First-principles data

Calculations on CdBeSe2 (Pmn21) with DFT-r2SCAN yield an electron Frohlich coupling of 0.517, an electron polaron binding of 18 meV, an electron polaron mass of 0.20 m_e, a hole Frohlich coupling of 1.22, a hole polaron binding of 42 meV and a hole polaron mass of 1.1 m_e.